Computed values

ordered MoS₀.₅Se₁.₅ (P3m1, trigonal), Re_{Mo} defect (next to 6 Se), 1 in 8 / PBE+D3(BJ) / a-axis lattice constant 3.227 Å / c-axis length 12.53 Å / mean distance between the dopant and its 6 nearest neighbours 2.518 Å / change in average atomic volume -1.365 %
C2 Ga1 V1 (P6₃mc, hexagonal) / MACE-MPA-0 (machine-learned potential) / formation energy 0.29 eV/atom
ScAuGe (F-43m), (110) surface, 4.4 Å film / GGA-PBE / conduction band minimum below the vacuum level 3.80 eV
B2 CoFe (Pm-3m, cubic) / GGA-PBEsol / maximum local spin moment 2.757 μ_B; vs observed: ordered moment 2.8 μB (for Fe, ordered alloy, approximate, neutron diffraction and magnetization)
ordered Ga₀.₆Al₀.₄P(11-20) surface (R3m, rhombohedral), 3.9 Å film / PET-MAD-S 1.6 (machine-learned potential) / surface energy γ 0.75 J m-2
ordered MnSi₀.₅Ge₀.₅(001) surface (P2₁, monoclinic), 4.6 Å film / GGA-PBE / N(E) within ~0.2 eV of EF 0.655 states/eV per atom / spin polarization ratio near the Fermi energy -17.79 % / maximum local spin moment 2.750 μ_B
Mo1 Se4 Te4 W3 (Pmm2, orthorhombic), Bi_{Te} defect (next to 1 Mo and 2 W), 25% Bi / r2SCAN0 / calculated ε(lowest unoccupied) − ε(highest occupied) 0.000 eV
Mg1 S2 Se1 Zn2 (P3m1, trigonal), neutral Se_{Mg} defect, under +1.5% of biaxial strain in the (0001) plane (on the ordered crystal's own axes), 24-atom cell, from the pure elements / GGA-PBEsol (remark: doubtful: it includes the strain energy of another functional's geometry) / formation energy 4.34 eV